DFT results

* Al3Pd [P2_1/m, No. 11]: r²SCAN mean atoms-in-molecules (AIM) charge on Pd -3.27 e, mean atoms-in-molecules (AIM) charge on Al 1.09 e
* Zn3Rh2Ni2 [C2/m, No. 12]: r²SCAN width of the hyperbolic frequency range 0.00 eV, average interband ε₂ between 800 and 2500 nm 49
* AuCs6H4 [Cmcm, No. 63]: r²SCAN+rVV10 DOS(EF) 0.39 per eV per atom
* SnSc6As2Se3 [C2/m, No. 12]: r²SCAN optical reflectivity R at 450 nm 34 %, optical reflectivity R at 550 nm 35 %, optical reflectivity R at 633 nm 38 %, optical reflectivity R at 650 nm 38 %